PBEsol predicts that a single Mo adatom on Ta(110) with Ir in a quarter of its top layer (remark: the same calculation in r2SCAN+rVV10 missed its lab check on metal adatoms; the added element's arrangement is assumed) has an adsorption energy from the free atom (negative if bound) of -5.889 eV. harmonic transition-state theory on rev-vdW-DF2 gives the splitting of Al(C2H5)I* into AlI* and C2H5* on the Al3Ta(110) surface with aluminum as the outermost layer (remark: this method missed its lab check on barriers; the saddle has no imaginary mode on a rigid slab) a log10 of the forward rate constant in s⁻¹ (200 °C) of 3.5, a log10 of the forward rate constant in s⁻¹ (300 °C) of 5.0 and a log10 of the forward rate constant in s⁻¹ (400 °C) of 6.1. transition-state theory on rev-vdW-DF2//r²SCAN+rVV10 predicts that the reaction Si-H* + PCl3 → Si-Cl* + PHCl2 on hydrogen-terminated silicon (110) surface with one H atom on each topmost Si (1.25 nm² cell, gas at 10 Pa) (remark: this method missed its lab check on sticking probabilities) has a log10 of the net rate per site in s⁻¹, ignoring competing reactions (150 °C) of -18.0, a log10 of the net rate per site in s⁻¹, ignoring competing reactions (250 °C) of -14.5, a log10 of the net rate per site in s⁻¹, ignoring competing reactions (350 °C) of -12.1 and a log10 of the net rate per site in s⁻¹, ignoring competing reactions (450 °C) of -10.3. LDA on r²SCAN+rVV10 geometries predicts that a free-standing HfO2 slab (parent phase: polar orthorhombic Pca21, orientation: (100), cation layers: 6) (polar axis c, with 2 HF taken up on each face per 25 Å² cell) (remark: not checked against measurements; sensitive to the arrangement of H) has a magnitude of the difference between its faces' vacuum levels of 0.00 eV.